## cubic perovskite yttrium orthoaluminate
DFT-PBE results
computed band gap E_g: 2.9 eV